{"formula": "V_S–NH complex near the a-HfO₂/monolayer WS₂ interface", "case": "distance to interface 1 = 1.5 Å, in 1L-WS₂", "xc": "r2SCAN+rVV10", "remark": "one site in one model; shallow levels aren't counted; the passivant doesn't stay bonded at the defect; includes a wider rearrangement of the stack", "stable charge state with the Fermi level at the VBM of monolayer WS₂ [e]": 1, "q_stable (EF = E_CBM of monolayer WS₂) [e]": 0.00}